Simulation summary

1. alpha-Zr [P63/mmc], (10-11) surface, 19.7 Å film: r²SCAN DOS within ~0.2 eV of E_F 1.128 states/eV per atom